An O atom (bonded to 1 In and 3 Zn; 4.00 Å from the defect) at interstitial H (charge -1; as a hydroxyl; nearest metals In at 2.5 Å, In at 2.6 Å, Zn at 2.6 Å, Zn at 2.7 Å and In at 2.9 Å) in amorphous In-Ga-Zn-O (In:Ga:Zn = 5:1:6) was studied in HSE06 on r2SCAN geometries (remark: such values missed their lab check; a learned potential made the glass; it may ionize in a larger cell; metals trap two of the electrons, and in HSE06 such forms are almost never as stable as charge +1; includes a lasting rearrangement of the glass), where its nuclear quadrupole coupling constant C_Q of ¹⁷O equals -2.62 MHz.